First-principles data

MgGeN2 (Pca21) by r²SCAN+rVV10 → r2SCAN-BTE phonon thermal conductivity at room temperature, maximised over all directions 49.49 W/(m·K)
ZnGa2SnN4 (Pc) by DFT-r2SCAN → r2SCAN-BTE phonon thermal conductivity at room temperature, maximised over all directions 66.70 W/(m·K)